alpha-Al₂O₃ (space group R3̄c, No. 167), nitrogen–zirconium complex (N_O–Zr_Al), charge +1, spin 1/2, about C1 symmetry, nucleus: Al with 5 O at 1.81 to 2.03 Å and 1 N at 1.93 Å, 1.93 Å from the atom with the most spin | r2SCAN on HSE06 geometries | spin density integrated over the atom's Voronoi cell -0.002 electrons
Zr substituting for Ni at the Σ5 (310)[001] symmetric tilt grain boundary in CsCl-type NiAl, GB coverage: 1 Zr/(0.52 nm²), loading: tension along the GB normal, T: 0 K, lateral lattice: fixed, bicrystal: 112 sites, min. width: 5.7 Å, GB spacing: 13 Å, strain reference: clean bicrystal length | DFT (r2SCAN) | bond length of the Ni–Ni neighbors most stretched under load at 0% applied strain 2.37 Å | largest void radius at 0% strain (measured to the nearest nucleus) 2.1 Å
Pbcn Hf₀.₅Zr₀.₅O₂, on a (101) polar-phase template at +2% epitaxial strain, in its own energetically favored orientation, one Hf₁₆Zr₁₆O₆₄ quasirandom configuration | DFT (r2SCAN) (remark: not checked against measurements) | smallest pseudocubic lattice constant 4.991 Å | intermediate pseudocubic lattice constant 5.152 Å | long-axis lattice parameter of the pseudocubic cell 5.654 Å
HfO₂(001) (monoclinic, hydroxylated, bridging OH at 7.6 nm⁻²), F atom (bonded to C; F-C 1.32 Å; one of 2 alike) of intact adsorbed hexafluoroacetylacetone (enol), θ = 0.95 nm⁻² | r2SCAN on r2SCAN+rVV10 geometries (remark: at best metastable, as a reacted form is lower) | Q_Bader of F (ground state) -0.65 e | final-state partial charge on F from Bader analysis, including the charge of the core hole 0.07 e | number of electrons gained by the adsorbate on core-hole formation from Bader analysis, which overestimates the charge transfer 0.13
reaction Ti(N(CH3)2)3(Cp)* → Ti(cyclo[CCHCHCHCH])(N(CH3)2)3* + H* on Si-terminated C54-TiSi2(111) precovered with 13.2 H per nm², cell cross-section 1.82 nm^2 | harmonic transition-state theory on r2SCAN+rVV10//rev-vdW-DF2 (remark: the same calculation in rev-vdW-DF2 missed its lab check on clean surfaces' barriers; the layer has a lower arrangement that the search missed; the surface itself rearranges; counts from the reactant's rearranged layer; the top may be too high, as its layer is in a higher form than the reactant's; the search may have missed a lower arrangement of the layer; may include a further rebuilding of the surface; may be too fast, as any rise to the separated fragments isn't counted) | log10 of the unblocked reaction probability per gas-surface encounter at 300 °C (no blocking by the layer) -11.1
monoclinic O₂Zr, niobium–silicon complex (Nb_Zr–Si_Zr), lowest formation energy configuration for each q | DFT (r2SCAN) (remark: not checked against measurements) | relaxation volume (charge state -1, electron reservoir at the VBM) 3.8 Å3 | relaxation volume of the defect with charge -1, electron chemical potential at the CBM 3.7 Å3
the reaction SiCl2* → SiCl* + Cl* on Si-terminated Mo3Si(110) precovered with 8.9 C per nm², 1.35 nm² cell | rev-vdW-DF2 (remark: this method missed its lab check on clean surfaces' barriers; the surface itself rearranges; the layer rearranges into a higher form than its reference, and a lower one may exist; the saddle has no imaginary mode on a rigid slab; may include a further rebuilding of the surface) | activation barrier for the back reaction starting from separately adsorbed products 0.65 eV
Mo(acac)3 adsorbed on Mo(110) precovered with 8.0 CO per nm², 1.75 nm² cell, acac: acetylacetonate | r2SCAN+rVV10//rev-vdW-DF2 (remark: the same calculation in rev-vdW-DF2 missed its lab check on clean surfaces) | adsorption energy ΔE_ads (exothermic negative) -3.27 eV | ΔE_ads relative to the clean surface (positive = weaker adsorption) 4.02 eV
AsNb (space group I4₁md, No. 109), free-standing (100) nanofilm (thickness 0.69 nm), 4-atomic-layer slab, ordered Cl adsorption on the top side at a coverage of 2.4 × 10¹⁴ atoms/cm² | PBEsol on rescaled r2SCAN geometries (remark: this method missed its lab check on elements' work functions) | (Φ_top + Φ_bottom)/2 4.50 eV
Ga-vacancy defect near the interface of a pseudomorphically strained Al₀.₂₅Ga₀.₇₅N epilayer on GaN(0001), depth 4.2 Å in GaN, interface 2 = N-polar (0001̄) GaN meeting Al₀.₂₅Ga₀.₇₅N, 4 N nearest neighbours | hybrid DFT (HSE06) (remark: one site in one model; this method missed its lab check) | (-1/-2) charge transition level above the VBM of Al₀.₂₅Ga₀.₇₅N 1.99 eV | trap depth below the Al₀.₂₅Ga₀.₇₅N conduction band edge, -1/-2 transition 1.73 eV | (-2/-3) charge transition level above the VBM of GaN 2.23 eV | trap depth below the GaN conduction band edge, -2/-3 transition 0.98 eV | (-2/-3) charge transition level above the VBM of Al₀.₂₅Ga₀.₇₅N 2.40 eV | trap depth below the Al₀.₂₅Ga₀.₇₅N conduction band edge, -2/-3 transition 1.31 eV
zinc-blende CdTe (space group F4̄3m, No. 216), rhenium substitutional on cadmium (Re_Cd), M_tot = 1 μ_B at q = +2, M_tot = 0 μ_B at q = +1 | DD-r2SCAN | generalized coordinate change ΔQ, charge states +2/+1 2.93 amu^½ Å | largest atom displacement on changing charge state, +2/+1 0.10 Å
Rh(acac)(CO)₂/purge/O₂/purge/H₂/purge sequence for thermal ALD of Rh on Rh(100), doses: 10 Pa for 2 s then 100 Pa for 10 s then 100 Pa for 10 s, with 5 s purges, acac: acetylacetonate | a mean-field microkinetic model on optB88-vdW//rev-vdW-DF2 (worse than guessing on published processes) (remark: this model missed its lab check; the model has no sink for the precursor's carbon, so any that stays limits growth; saturation is unsure, as dense layers rebuild the surface; near this end, the cycles swing, perhaps falsely, and their mean is taken) | low-temperature edge of the ALD window for temperatures scanned from 50 to 400 °C 75 °C
a-GaZnO (Ga:Zn = 5:1), Ga atom (neighbours O at 1.82, 1.82 and 1.89 Å; H at 1.58 Å; nearest metal Ga at 3.12 Å; 1.58 Å from the defect) at an O vacancy holding two H (charge +2; as one H on metal and a hydroxyl; the missing O was bonded to 3 Ga; nearest metals Ga at 1.8 Å, Ga at 2.0 Å, Ga at 2.2 Å, Ga at 3.1 Å and Zn at 3.6 Å) | DFT (r2SCAN) (remark: not checked against measurements; a learned potential made the glass; without the cell's charged background, about 0.2 eV higher per unit of positive charge; with the core hole its sign may differ) | initial-state gallium 1s core-electron binding energy minus its mean value in the film without defects 0.36 eV | change in the atom's initial-state Ga 1s binding energy on introducing the defect 0.80 eV
Zn on Si's site near the interface of pseudomorphic Si0.75Ge0.25 on Si(001), 2.0 Å into the Si from interface 1, Si coordination 4 | DFT (r2SCAN) (remark: one site in one model; one charge is only metastable; the same calculation in HSE06 missed its lab check) | (0/-1) charge transition level above the VBM of Si₀.₇₅Ge₀.₂₅ -0.04 eV
4H-CSi (space group P6₃mc, No. 186), chlorine–gallium complex (Cl_C–Ga_Si), 4H polytype, charge +1, spin 1/2, on the hexagonal site of C and the hexagonal site of Si, about Cs symmetry, nucleus: Si with 3 C at 1.83 Å, 1 Cl at 2.47 Å and 3 Si at 2.62 to 2.63 Å, with the most spin | PBEsol on HSE06 geometries | spin density integrated over the atom's Voronoi cell 0.248 electrons
a-InZnO (In:Zn = 1:2), O atom (neighbours In at 2.05 Å (which has 4 O), In at 2.20 Å (6 O), In at 2.45 Å (6 O), In at 2.49 Å (6 O); 2.19 Å from the defect) at an O vacancy (charge +2; the missing O was bonded to 2 In and 2 Zn; nearest metals In at 2.2 Å, Zn at 2.2 Å, In at 2.3 Å, Zn at 2.8 Å and Zn at 3.4 Å) | r2SCAN ΔSCF (remark: not checked against measurements; a learned potential made the glass; without the cell's charged background, about 0.2 eV higher per unit of positive charge) | ΔBE(O 1s) relative to the O mean in the defect-free film 0.21 eV
H interstitial defect in the vicinity of the orthorhombic HfO₂(100)/a-Al₂O₃ interface, 1.5 Å into the orthorhombic HfO2 from interface 1, bonded to 1 Hf + 1 O at charge +1, bonded to 2 Hf at charge -1 | TASK (remark: one site in one model; a metastable level in HSE06; the H stays a proton, with its electrons on the stack's own atoms; the same calculation in HSE06 missed its lab check) | position of the +1/0 level above the valence-band top of orthorhombic HfO₂ 5.08 eV | position of the 0/-1 level above the valence-band top of orthorhombic HfO₂ 1.77 eV
a-GaZnO (Ga:Zn = 1:5), O atom (bonded to 1 Ga and 3 Zn at 1.90 to 2.15 Å), quenched sample no. 7, free of defects | LAK on r2SCAN geometries (remark: such values missed their lab check; a learned potential made the glass; the sign means little, as η is near 1) | ¹⁷O quadrupolar coupling constant C_Q 2.75 MHz
Al replacing Zr near the interface of an amorphous ZrO₂ layer on amorphous Al₂O₃, 2.7 Å into the amorphous ZrO2 from interface 1, at a site bonded to 8 O, Fermi level at the VBM of amorphous ZrO2, against fcc Al and hcp Zr | DFT (r2SCAN) (remark: one site in one model; includes a wider rearrangement of the stack; not checked against measurements) | formation energy (q = +1) 3.38 eV
wurtzite ZnO with Co on 8.33% of the cation sites, stress-free, one quasi-random Zn44Co4O48 cell | DFT (r2SCAN) (remark: the same calculation in HSE06 missed its lab check; a structure has almost no gap, so the k-mesh may be too coarse) | calculated band gap E_g (counting any defect levels) 0.07 eV
Si(111), with one OH on each top Si atom, band of the rock of CH3 bonded to Si (mixed with the antisymmetric Si-C stretch of CH3 bonded to Si; the 2nd highest in wavenumber of 3 such; 2 modes per cell) at the reacting site after the step O-H* + SiMe3(NMe2) → O-SiMe3* + HNMe2, 1.2 nm² cell | r2SCAN+rVV10 (remark: an idealized termination; the product may have lower forms) | intensity-weighted band centre (harmonic) 760 1/cm | ν̃_harm with H replaced by ²H 623 1/cm
lone Ga ad-atom on Fe(100) | transition-state theory on RPBE (remark: the same calculation in r2SCAN+rVV10 missed its lab check on barriers) | Γ_hop per path in the easiest direction at 25 °C 34 s⁻¹ | Γ_hop per path in the easiest direction at 100 °C 5900 s⁻¹ | Γ_hop per path in the easiest direction at 250 °C 2.1e+06 s⁻¹ | Γ_hop per path in the easiest direction at 400 °C 5.3e+07 s⁻¹
a-In–Ga–Zn–O with cation ratio In:Ga:Zn = 2:2:1, O atom (neighbours Ga at 1.84 Å (which has 4 O), Ga at 1.86 Å (4 O), In at 2.27 Å (5 O)), sample 6, generated by quenching, no defect introduced, smeared by 1 eV, energy axis anchored to the peak position measured for ZnO | LAK with a full core hole on r2SCAN geometries (remark: such values missed their lab check; a learned potential made the glass) | oxygen K-edge photoabsorption onset (defined by σ reaching 0.25 Mb) 532.19 eV | spectral centroid E_c of the oxygen K-edge absorption in the range 528 to 548 eV 538.69 eV | O K-edge XAS peak position (1st of 4 peaks) 533.7 eV | O K-edge XAS peak position (peak 2 of 4) 536.1 eV | O K-edge XANES peak position (peak 3 of 4) 541.4 eV | E_peak (O K-edge XAS, peak 4 of 4) 547.0 eV
an extra Ti atom in hydrogenated amorphous silicon carbonitride (SiCN:H) with 39% H, charge +1, Fermi level at mid-gap, mean over cells' lowest sites | r2SCAN+rVV10 on r2SCAN geometries (remark: not checked against measurements; the glass is a bond-switching model) | solution energy with bulk titanium as the reference state 0.44 eV | insertion energy relative to an isolated Ti atom -4.44 eV